- Mg3ZrPd4 intermetallic (P4/mmm): revTPSS DOS near EF (about ±0.4 eV) 0.515 states/eV per atom
- BaTiH4 (R-3m), neutral Ba vacancy, 42-atom cell: optB86b-vdW (remark: doubtful: the cells may differ in a second way, such as a distortion that only some of them made, so their differences needn't come from the stated change) DOS near EF (about ±0.4 eV) 0.162 states/eV per atom
- Ta6WCo5 intermetallic (Immm): r²SCAN (remark: not the ground state) DOS near EF (about ±0.4 eV) 0.472 states/eV per atom, DOS spin polarization near EF 50.80 %, max. atomic spin moment ms 1.653 Bohr magnetons
- LaPdSi (P213), Ba substituting for La, 12.5% Ba: HSE06 DOS near EF (about ±0.4 eV) 0.413 states/eV per atom